Calculated properties

beta-Si3N4 [P63/m], (0001) surface, 5.9 Å film by non-SCC DFTB (tight binding) → E_surf 1.60 J/m^2; vs experiment: Si3N4 (phase not stated): mean surface energy = 1.8 J/m² (clean powder surface)
Si₂CGe(100) slab [Pmn2₁], 6.7 Å film by PBEsol → electron affinity χ 4.43 eV
Ga2Al2Sb3P [P3m1] by PBE+D3(BJ) → atomic volume 26.8 Å³ per atom
quicklime (CaO), (001) surface plane, 19.4 Å film by LDA → electron affinity χ 1.07 eV; vs experiment: CaO (Fm-3m): electron affinity = 0.8 eV (approximate)
In₂Ga₃As₅ [Imm2] by MACE-MPA-0 (machine-learned potential) → atomic volume 26.1 Å³ per atom
HfZr4Se10 [R-3m], neutral Se vacancy (site 5 of 5), 45-atom cell by GFN1-xTB (tight binding) → electronic density of states near the Fermi level (within about 0.4 eV) 1.034 states/eV per atom
phenacite-type germanium nitride(0001) slab, 7.8 Å film by LDA → electron affinity χ 5.48 eV
Ge3SSeTe, Ga substituting for Ge (next to 3 Se) in a sheet, 1 in 12 by LDA (remark: doubtful) → E_vac − E_F 5.91 eV
PtNiGeSi [P4mm], (110) surface, 9.4 Å film by PBEsol → E_surf 0.85 J/m^2
magnesium chloride (MgCl₂), isolated sheet by PBEsol → theoretical band gap 4.54 eV
NbMnC [Pnc2] by PBEsol → cell parameter a 5.100 Å, length of lattice vector b 4.613 Å, unit-cell edge length c 5.921 Å
TaSiC₂ [P6₃mc], neutral C vacancy (3-fold site), 32-atom cell, from the pure elements by PBEsol → formation enthalpy 1.47 eV
calcium chromate (CaCrO₄) [I4₁/amd], (110) surface plane, 13.0 Å film by r2SCAN+rVV10 (remark: doubtful) → valence band maximum below the vacuum level 7.75 eV
RuPt2 [Immm] by PBE → cell parameter a 2.770 Å, length of lattice vector b 3.907 Å, unit-cell edge length c 8.288 Å
Li₂ZnSi₃(11-20) slab [P3m1], 8.1 Å film by PBEsol (remark: doubtful: it includes the strain energy of another functional's geometry) → E_surf 0.90 J/m^2
ZrSnSe₄ [P2/m], In substitutional on Sn, 1 in 4 by MACE-MPA-0 (machine-learned potential) (remark: doubtful: it includes the strain energy of another functional's geometry) → energy of substitution 0.23 eV
AgCuGa₂O₄ [P-6m2], neutral Ga vacancy, 32-atom cell by PBEsol (remark: doubtful) → total spin magnetic moment of the cell 0.072 μB, largest local magnetic moment (spin contribution) 0.032 μB
W [Im-3m], (111) surface, 4.6 Å film by PET-OMAD-S (machine-learned potential) → E_surf 3.85 J/m^2; vs experiment: W (Im-3m): mean surface energy = 2.9 J/m²
aluminum oxide (Al₂O₃) [R-3], Cl substitutional on O, 1 in 24 by PBEsol → cell parameter a 4.904 Å, unit-cell edge length c 13.72 Å, average distance from the dopant site to its 4 nearest neighbors 2.360 Å, change in cell volume per atom 5.333 %
hafnium carbide (HfC), slab cut parallel to the (001) plane, about 12 Å thick, with Ti for the outermost Hf by PBEsol → mean distance to the closest neighbouring atom 2.188 Å, z_max − z_min of the atomic positions 9.078 Å, nearest-neighbour distance from a substitution site to the rest of the slab 2.074 Å
silicon disulfide (SiS₂) [P4₂/nmc], isolated sheet, 4 layers by r2SCAN+D3(BJ) → theoretical band gap 1.95 eV
nickel monosilicide (NiSi) [Pmmn], (100) surface plane, 9.0 Å film by PW91 → E_vac − E_F 4.81 eV; vs experiment: NiSi (Pnma): work function = 4.82 eV
Ba₂P(10-11) slab [R-3m], 3.9 Å film by MS2 → electronic density of states near the Fermi level (within about 0.2 eV) 0.725 states/eV per atom
KNaLi₂Se₂ [P4mm], Sb substitutional on Se (site 1 of 2), 1 in 8 by MACE-MPA-0 (machine-learned potential) → energy of substitution 2.75 eV
BeOs₂Si(110) slab [Fm-3m], 8.1 Å film by PBEsol → mean distance to the closest neighbouring atom 2.446 Å, separation of the film's two opposite outermost atomic planes 6.133 Å, shortest interatomic contact 2.430 Å
NiFe [P-6m2] by PBE → electronic density of states near the Fermi level (within about 0.2 eV) 0.807 states/eV per atom, avg. Fermi velocity v_F 3.456 10⁵ m/s, spin polarization P close to the Fermi level -51.87 %, largest local magnetic moment (spin contribution) 2.477 μB; vs experiment: Fe0.5Ni0.5 (alloy, Fm-3m): ordered moment = 2.6 μB (for Fe, neutron diffraction and magnetometry)
Ta2Nb2AsP3 [Cm], neutral Ta vacancy (next to 6 P), 24-atom cell by LAK (remark: doubtful) → total spin magnetic moment of the cell 0.968 μB
4H-ZnS [P63mc], (11-20) surface, 3.8 Å film by RPBE (remark: doubtful: it includes the strain energy of another functional's geometry) → E_surf 0.29 J/m^2
silicon (Si) [C2/m], (001) surface plane, 20.4 Å film, hydrogen-capped by HSE06@PBE → electron affinity χ 3.77 eV
SiGe₅N₈ [R-3m] by PBEsol → atomic volume 9.7 Å³ per atom
ScTaC2 [R-3m] by PET-MAD-S 1.6 (machine-learned potential) → atomic volume 11.8 Å³ per atom
PtInGa [F-43m] by PBE → cell parameter a 6.268 Å